| formula | space group | case | method | electronic density of states near the Fermi level (within about 0.4 eV) [states/eV per atom] |
|---|---|---|---|---|
| Ti2GaC | R3m | B substituting for C, 1 in 7 | HSE | 0.284 |